DFT results

| formula | case | functional | remark | d_min(Ta–N) [Å] | length of the longest tantalum–nitrogen bond [Å] | Ta–Cl bond length to the adsorbate [Å] |
|---|---|---|---|---|---|---|
| TaN(100) (cubic, clean, distorted) | surface Ta atom (bonded to 5 N, and to Cl of the adsorbate; 0.5 Å below the adsorbate-free surface's top heavy atom; one of 4 alike) beside reacted GeCl4 (split into Cl2Ge (on Ta) and 2 × Cl (on Ta)), adsorbed at an areal density of 0.65/nm² | r²SCAN+rVV10 | the thin slab distorts; the surface is metastable, as it has a lower form; other products may be lower | 2.16 | 2.31 | 2.40 |